DFT results

GGA-PBE run on Ru₃Pd₂Ge₂Si₃ (No. 65), at a pressure of 3 GPa finished: theoretical band gap = 0.00 eV
PBE0 run on Tl₂LiInCl₆ (No. 164), at a pressure of 6 GPa finished: theoretical band gap = 4.90 eV
LDA run on YAlN₂ (No. 156) finished: theoretical band gap = 1.97 eV
GGA-PBE run on ZrSSe, sheet, +2% biaxial strain in its plane finished: theoretical band gap = 0.86 eV
GGA-PBEsol run on ZrO2 (Pbca) finished: theoretical band gap = 3.79 eV; vs experiment: ZrO2 (phase not stated): band gap = 5.83 eV
optB88-vdW run on Ti2Ta2NbVC6 (Amm2), -4.5% uniaxial strain along [001] finished: theoretical band gap = 0.00 eV
PBEsol+D3(BJ) run on BAlAs₂ (No. 164) finished: theoretical band gap = 0.00 eV
HSEsol run on anatase (TiO₂), -2% uniaxial strain parallel to [110] finished: theoretical band gap = 3.59 eV; vs experiment: unstrained TiO2 (anatase, I41/amd): band gap = 3.2 eV (bulk)
LAK run on Ti2WMoAl12 (I4/mmm), at 6 GPa finished: theoretical band gap = 0.00 eV
GGA-PBE run on Pb₃SnF₁₀ (No. 47) finished: theoretical band gap = 2.29 eV
LDA run on Sr3PbTi2O9 (P4/mmm) finished: theoretical band gap = 0.85 eV
r2SCAN+D3(BJ) run on In₄Al₃GaS₁₂ (No. 146) finished: theoretical band gap = 1.77 eV
GGA-PBE run on Hg₄GeS₆ (No. 9), ε_biax = -1.5% in the (001) plane finished: theoretical band gap = 0.34 eV
mBJ run on Pb2HfTiO6 (I4mm) finished: theoretical band gap = 3.03 eV
r²SCAN run on MnFe₂CoNi₈ (No. 99) finished: theoretical band gap = 0.00 eV
HSE run on Sc3In2N5 (C2/m) finished: theoretical band gap = 2.82 eV